crystal & symmetry & case & functional & result & experiment \\
\hline
AlAs & P42/mnm & -1.2% uniaxial strain along [110] & PET-OMat-S (machine-learned potential) & mean lattice thermal conductivity at 300 K 24.70 W/(m K); lattice thermal conductivity across the c axis at 300 K 20.60 W/(m K); lattice thermal conductivity along the c axis at 300 K 32.90 W/(m K); mean lattice thermal conductivity at 300 K with a single isotope of each element 24.70 W/(m K) & unstrained AlAs (F-43m): thermal conductivity 0.91 W/(cm K), thermal conductivity 84 W/(m K) (bulk, approximate value); unstrained AlAs (zincblende, F-43m): thermal conductivity 0.91 W/(cm K) (300 K) \\
ordered Al$_{0.75}$In$_{0.25}$N & No. 215 & - & PBEsol & mean lattice thermal conductivity at 300 K 93.42 W/(m K); mean lattice thermal conductivity at 300 K with a single isotope of each element 94.04 W/(m K) & - \\
orthorhombic silicon diselenide & No. 72 & at 1 GPa & PET-MAD-S 1.6+D3(BJ) (machine-learned potential) & mean lattice thermal conductivity at 300 K 4.644 W/(m K); mean lattice thermal conductivity at 300 K with a single isotope of each element 4.827 W/(m K) & - \\
ordered Ga$_{0.25}$Al$_{0.75}$As & No. 215 & -3% biaxial strain in the (001) plane & PET-OMat-S+D3(BJ) (machine-learned potential) & mean lattice thermal conductivity at 300 K 40.23 W/(m K); lattice thermal conductivity across the c axis at 300 K 39.15 W/(m K); lattice thermal conductivity along the c axis at 300 K 42.38 W/(m K); mean lattice thermal conductivity at 300 K with a single isotope of each element 40.62 W/(m K) & - \\